{"formula": "amorphous phase of In-Ga-Zn-O with 4:1:1 cation stoichiometry", "case": "O atom (bonded to 4 In; 3.42 Å from the defect) at an O vacancy (charge 0; the missing O was bonded to 3 In; nearest metals In at 1.5 Å, In at 1.9 Å, In at 2.9 Å, In at 3.5 Å and In at 3.7 Å)", "xc": "r2SCAN", "remark": "not checked against measurements; a learned potential made the glass; the structure isn't a minimum in HSE06; with the core hole its sign may differ", "ΔEB(O 1s, initial state) with respect to the pristine-film O average [eV]": 0.67, "initial-state chemical shift of the O 1s XPS binding energy from the same atom's defect-free value [eV]": -0.05}
{"formula": "amorphous In-Ga-Zn oxide (In:Ga:Zn = 10:1:1)", "case": "O atom (bonded to 3 In; 3.83 Å from the defect) at interstitial H (charge +1; as a hydroxyl; nearest metals In at 2.6 Å, In at 2.7 Å, In at 2.7 Å, Ga at 2.9 Å and In at 3.0 Å)", "xc": "r2SCAN", "remark": "not checked against measurements; a learned potential made the glass; without the cell's charged background, about 0.2 eV higher per unit of positive charge; with the core hole its sign may differ", "ΔEB(O 1s, initial state) with respect to the pristine-film O average [eV]": 0.11, "initial-state chemical shift of the O 1s XPS binding energy from the same atom's defect-free value [eV]": 0.26}